Relaxed structures from a DFT study of CH3CH2CH2CH3 adsorbed on Al/Ru-terminated RuAl(110)

They can include metastable forms and reference structures, such as a clean host or a free molecule. Learned potentials proposed many of the starting structures, and made any amorphous part.

A slab (Al32C4H10Ru32), relaxed in rev-vdW-DF2 with the first 32 atoms held:
78
Lattice="10.3674 0 0 -3.4558 9.7744 0 0 0 25" pbc="T T F"
Ru 0.864 1.222 6
Al 3.456 1.222 6
Ru 6.048 1.222 6
Al 8.639 1.222 6
Al 0 3.665 6
Ru 2.592 3.665 6
Al 5.184 3.665 6
Ru 7.776 3.665 6
Ru -0.864 6.109 6
Al 1.728 6.109 6
Ru 4.32 6.109 6
Al 6.912 6.109 6
Al -1.728 8.553 6
Ru 0.864 8.553 6
Al 3.456 8.553 6
Ru 6.048 8.553 6
Al 0 0 8.116
Ru 2.592 0 8.116
Al 5.184 0 8.116
Ru 7.776 0 8.116
Ru -0.864 2.444 8.116
Al 1.728 2.444 8.116
Ru 4.32 2.444 8.116
Al 6.912 2.444 8.116
Al -1.728 4.887 8.116
Ru 0.864 4.887 8.116
Al 3.456 4.887 8.116
Ru 6.048 4.887 8.116
Ru -2.592 7.331 8.116
Al 0 7.331 8.116
Ru 2.592 7.331 8.116
Al 5.184 7.331 8.116
Ru 0.863 1.224 10.209
Al 3.457 1.222 10.214
Ru 6.051 1.221 10.207
Al 8.637 1.219 10.224
Al 0 3.665 10.209
Ru 2.589 3.666 10.21
Al 5.184 3.665 10.211
Ru 7.778 3.666 10.21
Ru -0.862 6.107 10.21
Al 1.732 6.114 10.224
Ru 4.317 6.108 10.208
Al 6.911 6.11 10.214
Ru 0.864 8.55 10.208
Al -1.729 8.552 10.21
Al 3.454 8.551 10.228
Ru 6.045 8.556 10.206
Al 5.17 0.009 12.316
Al 10.359 0.003 12.327
Al 1.736 2.437 12.339
Al 6.916 2.439 12.331
Ru -0.854 2.461 12.303
Ru 4.321 2.453 12.303
Ru 0.855 4.873 12.302
Al 3.452 4.893 12.334
Ru 6.047 4.88 12.304
Al 8.631 4.894 12.34
Ru -2.585 7.336 12.304
Al 0.007 7.328 12.334
Ru 2.593 7.332 12.338
Al 5.196 7.324 12.314
Ru -0.873 9.77 12.303
Ru 4.316 9.772 12.334
H 2.815 7.467 14.435
H 4.356 9.593 14.352
H 9.122 1.576 15.541
C 4.29 9.664 15.485
C 2.807 7.582 15.556
H 6.85 0.504 15.678
H 4.965 7.63 15.733
H 6.446 9.765 15.749
H 1.915 8.177 15.803
C 9.003 0.579 15.993
H 2.687 6.57 15.966
C 4.094 8.25 16.018
H 8.964 0.701 17.087
H 4.098 8.293 17.123

A slab (Al32C4H10Ru32), relaxed in rev-vdW-DF2 with the first 32 atoms held:
78
Lattice="10.3674 0 0 -3.4558 9.7744 0 0 0 25" pbc="T T F"
Ru 0.864 1.222 6
Al 3.456 1.222 6
Ru 6.048 1.222 6
Al 8.639 1.222 6
Al 0 3.665 6
Ru 2.592 3.665 6
Al 5.184 3.665 6
Ru 7.776 3.665 6
Ru -0.864 6.109 6
Al 1.728 6.109 6
Ru 4.32 6.109 6
Al 6.912 6.109 6
Al -1.728 8.553 6
Ru 0.864 8.553 6
Al 3.456 8.553 6
Ru 6.048 8.553 6
Al 0 0 8.116
Ru 2.592 0 8.116
Al 5.184 0 8.116
Ru 7.776 0 8.116
Ru -0.864 2.444 8.116
Al 1.728 2.444 8.116
Ru 4.32 2.444 8.116
Al 6.912 2.444 8.116
Al -1.728 4.887 8.116
Ru 0.864 4.887 8.116
Al 3.456 4.887 8.116
Ru 6.048 4.887 8.116
Ru -2.592 7.331 8.116
Al 0 7.331 8.116
Ru 2.592 7.331 8.116
Al 5.184 7.331 8.116
Ru 0.868 1.221 10.208
Al 3.453 1.218 10.224
Ru 6.047 1.224 10.209
Al 8.641 1.222 10.214
Al 0 3.665 10.211
Ru 2.594 3.665 10.21
Al 5.184 3.665 10.209
Ru 7.773 3.666 10.21
Ru -0.867 6.108 10.207
Al 1.728 6.11 10.214
Ru 4.322 6.107 10.21
Al 6.915 6.114 10.224
Ru 6.048 8.55 10.208
Al -1.729 8.551 10.228
Ru 0.862 8.555 10.205
Al 3.455 8.552 10.21
Al 5.175 0.003 12.325
Al 10.354 0.009 12.317
Al 1.732 2.44 12.332
Al 6.92 2.437 12.339
Ru -0.863 2.453 12.303
Ru 4.33 2.46 12.302
Ru 0.863 4.88 12.304
Al 3.447 4.894 12.339
Ru 6.039 4.873 12.302
Al 8.636 4.893 12.333
Ru -2.591 7.332 12.337
Al 0.011 7.325 12.312
Ru 2.599 7.336 12.304
Al 5.19 7.328 12.334
Ru -0.868 9.773 12.334
Ru 4.31 9.77 12.303
H -2.376 7.472 14.431
H -0.812 9.584 14.353
C -0.843 9.624 15.49
H 4.013 1.518 15.55
C -2.348 7.559 15.555
H 1.732 0.47 15.725
H -0.186 7.578 15.666
H 1.322 9.693 15.693
H 7.143 8.158 15.842
H 7.899 6.538 15.944
C 3.893 0.511 15.978
C -1.039 8.2 15.993
H 3.888 0.603 17.076
H -1 8.214 17.098

A slab (Al32C4H10Ru32), relaxed in rev-vdW-DF2 with the first 32 atoms held:
78
Lattice="10.3674 0 0 -3.4558 9.7744 0 0 0 25" pbc="T T F"
Ru 0.864 1.222 6
Al 3.456 1.222 6
Ru 6.048 1.222 6
Al 8.639 1.222 6
Al 0 3.665 6
Ru 2.592 3.665 6
Al 5.184 3.665 6
Ru 7.776 3.665 6
Ru -0.864 6.109 6
Al 1.728 6.109 6
Ru 4.32 6.109 6
Al 6.912 6.109 6
Al -1.728 8.553 6
Ru 0.864 8.553 6
Al 3.456 8.553 6
Ru 6.048 8.553 6
Al 0 0 8.116
Ru 2.592 0 8.116
Al 5.184 0 8.116
Ru 7.776 0 8.116
Ru -0.864 2.444 8.116
Al 1.728 2.444 8.116
Ru 4.32 2.444 8.116
Al 6.912 2.444 8.116
Al -1.728 4.887 8.116
Ru 0.864 4.887 8.116
Al 3.456 4.887 8.116
Ru 6.048 4.887 8.116
Ru -2.592 7.331 8.116
Al 0 7.331 8.116
Ru 2.592 7.331 8.116
Al 5.184 7.331 8.116
Ru 0.864 1.224 10.209
Al 3.457 1.222 10.214
Ru 6.052 1.221 10.208
Al 8.637 1.218 10.224
Al 0 3.665 10.209
Ru 2.589 3.666 10.21
Al 5.184 3.664 10.211
Ru 7.778 3.665 10.21
Ru -0.862 6.107 10.21
Al 1.731 6.114 10.224
Ru 4.317 6.108 10.207
Al 6.912 6.11 10.214
Ru 0.865 8.55 10.209
Al -1.728 8.552 10.21
Al 3.455 8.551 10.228
Ru 6.046 8.555 10.205
Al 5.171 0.008 12.318
Al 10.359 0.002 12.325
Al 1.736 2.437 12.339
Al 6.916 2.439 12.332
Ru -0.854 2.46 12.302
Ru 4.321 2.453 12.304
Ru 0.855 4.873 12.302
Al 3.452 4.893 12.333
Ru 6.047 4.88 12.304
Al 8.632 4.894 12.339
Ru -2.585 7.335 12.304
Al 0.006 7.328 12.334
Ru 2.592 7.332 12.337
Al 5.195 7.324 12.312
Ru -0.873 9.77 12.303
Ru 4.316 9.773 12.334
H 2.811 7.471 14.429
H 4.381 9.576 14.357
C 4.364 9.604 15.494
H 9.225 1.492 15.557
C 2.853 7.542 15.553
H 5.016 7.553 15.64
H 6.942 0.449 15.745
H 6.53 9.664 15.676
H 2.734 6.518 15.931
H 1.981 8.141 15.857
C 9.106 0.481 15.976
C 4.168 8.175 15.984
H 9.113 0.561 17.075
H 4.22 8.176 17.089

A slab (Al32C4H10Ru32), relaxed in rev-vdW-DF2 with the first 32 atoms held:
78
Lattice="10.3674 0 0 -3.4558 9.7744 0 0 0 25" pbc="T T F"
Ru 0.864 1.222 6
Al 3.456 1.222 6
Ru 6.048 1.222 6
Al 8.639 1.222 6
Al 0 3.665 6
Ru 2.592 3.665 6
Al 5.184 3.665 6
Ru 7.776 3.665 6
Ru -0.864 6.109 6
Al 1.728 6.109 6
Ru 4.32 6.109 6
Al 6.912 6.109 6
Al -1.728 8.553 6
Ru 0.864 8.553 6
Al 3.456 8.553 6
Ru 6.048 8.553 6
Al 0 0 8.116
Ru 2.592 0 8.116
Al 5.184 0 8.116
Ru 7.776 0 8.116
Ru -0.864 2.444 8.116
Al 1.728 2.444 8.116
Ru 4.32 2.444 8.116
Al 6.912 2.444 8.116
Al -1.728 4.887 8.116
Ru 0.864 4.887 8.116
Al 3.456 4.887 8.116
Ru 6.048 4.887 8.116
Ru -2.592 7.331 8.116
Al 0 7.331 8.116
Ru 2.592 7.331 8.116
Al 5.184 7.331 8.116
Ru 0.866 1.218 10.208
Al 3.456 1.223 10.229
Ru 6.047 1.225 10.207
Al 8.64 1.222 10.211
Al 0 3.664 10.214
Ru 2.594 3.666 10.209
Al 5.18 3.661 10.224
Ru 7.774 3.667 10.21
Ru -0.867 6.109 10.209
Al 1.728 6.109 10.21
Ru 4.322 6.108 10.21
Al 6.911 6.109 10.209
Al -1.726 8.556 10.224
Ru 0.861 8.553 10.205
Al 3.455 8.553 10.214
Ru 6.048 8.55 10.21
Ru 2.59 0.004 12.335
Ru 7.781 0.003 12.304
Ru 4.318 2.443 12.337
Al 6.905 2.445 12.333
Ru 9.495 2.44 12.304
Al 1.715 2.453 12.318
Al -1.719 4.881 12.339
Ru 0.865 4.897 12.303
Al 3.46 4.883 12.334
Ru 6.058 4.9 12.302
Al -0.005 7.338 12.324
Ru 2.589 7.323 12.304
Al 5.174 7.336 12.339
Ru 7.763 7.316 12.302
Al -3.451 9.772 12.333
Al 1.737 9.766 12.312
H 2.787 0.005 14.366
H 4.221 2.204 14.431
C -0.672 9.772 15.504
H 4.936 0.093 15.606
C 4.197 2.127 15.556
H 0.027 7.717 15.645
H -1.743 7.876 15.572
H 1.903 0.602 15.782
H 5.126 2.588 15.917
H 3.341 2.735 15.886
C 4.067 0.67 15.974
C -0.826 8.333 15.973
H 4.107 0.609 17.077
H -0.871 8.286 17.073

A slab (Al32C4H10Ru32), relaxed in rev-vdW-DF2 with the first 32 atoms held:
78
Lattice="10.3674 0 0 -3.4558 9.7744 0 0 0 25" pbc="T T F"
Ru 0.864 1.222 6
Al 3.456 1.222 6
Ru 6.048 1.222 6
Al 8.639 1.222 6
Al 0 3.665 6
Ru 2.592 3.665 6
Al 5.184 3.665 6
Ru 7.776 3.665 6
Ru -0.864 6.109 6
Al 1.728 6.109 6
Ru 4.32 6.109 6
Al 6.912 6.109 6
Al -1.728 8.553 6
Ru 0.864 8.553 6
Al 3.456 8.553 6
Ru 6.048 8.553 6
Al 0 0 8.116
Ru 2.592 0 8.116
Al 5.184 0 8.116
Ru 7.776 0 8.116
Ru -0.864 2.444 8.116
Al 1.728 2.444 8.116
Ru 4.32 2.444 8.116
Al 6.912 2.444 8.116
Al -1.728 4.887 8.116
Ru 0.864 4.887 8.116
Al 3.456 4.887 8.116
Ru 6.048 4.887 8.116
Ru -2.592 7.331 8.116
Al 0 7.331 8.116
Ru 2.592 7.331 8.116
Al 5.184 7.331 8.116
Ru 0.868 1.221 10.208
Al 3.453 1.218 10.224
Ru 6.047 1.224 10.209
Al 8.641 1.221 10.214
Al 0.001 3.665 10.211
Ru 2.595 3.665 10.21
Al 5.184 3.665 10.209
Ru 7.773 3.666 10.21
Ru -0.867 6.108 10.207
Al 1.728 6.109 10.214
Ru 4.322 6.107 10.21
Al 6.915 6.114 10.224
Ru 6.048 8.55 10.209
Al -1.729 8.551 10.229
Ru 0.862 8.555 10.205
Al 3.456 8.552 10.21
Ru 2.588 -0.001 12.335
Al 5.176 0.002 12.324
Al 10.355 0.008 12.318
Al 1.732 2.44 12.333
Al 6.92 2.437 12.339
Ru -0.863 2.453 12.304
Ru 4.33 2.46 12.302
Ru 0.863 4.881 12.304
Al 3.448 4.894 12.339
Ru 6.039 4.873 12.302
Al 8.636 4.893 12.333
Ru -2.592 7.332 12.336
Al 0.011 7.325 12.311
Ru 2.599 7.335 12.304
Al 5.19 7.328 12.334
Ru 4.311 9.77 12.303
H -2.38 7.48 14.43
H -0.795 9.574 14.36
C -0.796 9.586 15.498
H 4.075 1.466 15.565
C -2.317 7.532 15.554
H -0.152 7.53 15.607
H 1.373 9.632 15.651
H 1.789 0.432 15.769
H 7.933 6.502 15.917
H 7.187 8.129 15.882
C 3.956 0.45 15.971
C -0.992 8.151 15.972
H 3.978 0.515 17.07
H -0.922 8.138 17.076
